Simulation summary

| crystal | symmetry | method | average Bader charge of Ir [e] | average Bader charge of Al [e] |
|---|---|---|---|---|
| IrAl | Pm-3m | DFT (r2SCAN) | -2.33 | 2.33 |